Within r²SCANh, Ti7SiO16 (space group R32) is found to have a static dielectric constant κ of 39.6.